Calculated properties

| crystal | space group | experiment | theory | result |
|---|---|---|---|---|
| Ba3Tc2O7 | I4/mmm | - | HSE06 | calculated direct gap E$_{g}$^dir 2.87 eV |
| β-quartz-type AlPO$_{4}$ | - | AlPO4 (phase not stated): optical gap 8.1 eV | HSE06 | calculated direct gap E$_{g}$^dir 7.44 eV; calculated band gap with SOC 7.41 eV |
| monoclinic Na$_{2}$Ca$_{2}$ReO$_{6}$ | C2/m | - | HSE06 | calculated direct gap E$_{g}$^dir 1.50 eV |
| Cs3Cd2Br2Cl5 | I4/mmm | - | HSE06 | calculated direct gap E$_{g}$^dir 3.88 eV; calculated band gap with SOC 3.55 eV |
| monoclinic NiInS$_{2}$ | Cc | - | HSE06 | calculated direct gap E$_{g}$^dir 0.24 eV |
| triclinic Ba$_{2}$Cu$_{3}$MgF$_{14}$ | P$\bar{1}$ | - | HSE06 | calculated direct gap E$_{g}$^dir 1.95 eV |
| orthorhombic Na$_{2}$CuAs | Cmcm | - | HSE06 | calculated direct gap E$_{g}$^dir 1.38 eV; calculated band gap with SOC 1.28 eV |
| tetragonal Rb$_{2}$PoI$_{6}$ | I4/m | - | HSE06 | calculated direct gap E$_{g}$^dir 2.62 eV; calculated band gap with SOC 1.54 eV; calculated SOC-corrected minimum direct gap 1.66 eV |